First-principles data

Task: estimate the r²SCAN result for tetragonal caesium perchlorate (CsClO$_4$) [I4$_1$/amd].
Answer: shear modulus 8 GPa and Young's modulus (Y) 20 GPa

Q: What does r2SCAN+DMFT at 600 K give for monoclinic Ti$_3$VN$_5$ (titanium vanadium nitride) [Cm] (double counting: following, bands: r2scan, kelvin: 600)?
A: The relative DMFT spectral weight of the magnetic ions at the poorer gap edge (taken as 0 for no gap or a gap set by a wide band) is 0.00 %.

Q: What does r2SCAN+U give for tetragonal Gd$_2$NiO$_4$ (gadolinium nickel oxide) [I4/mmm]?
A: The ΔH$_f$ is -2.93 eV/atom.

Q: What does r²SCAN give for trigonal Ca$_5$Cu$_4$S$_7$ (calcium copper sulfide) [P$\bar{3}$m1]?
A: The ΔH$_f$ is -1.61 eV/atom.

Q: What does r2SCAN+rVV10 give for Bi2ZrSnS6 [P21/m]?
A: The ΔH$_f$ is -0.87 eV/atom.

Task: estimate the r2SCAN+rVV10 result for Y2VTe5 [C2].
Answer: calculated minimum direct band gap 0.47 eV

Q: What does r2SCAN+rVV10 give for Cs2Ba3Bi4 [P21/c]?
A: The V/N is 45.0 A^3/atom.

Task: estimate the r²SCAN result for orthorhombic VRhGa$_2$ intermetallic [Imma].
Answer: mass per unit volume 8.69 g/cm³, decomposition energy (negative if stable) 10 meV per atom, cohesion energy 4.46 eV/atom and density of states at the Fermi level 0.27 per eV per atom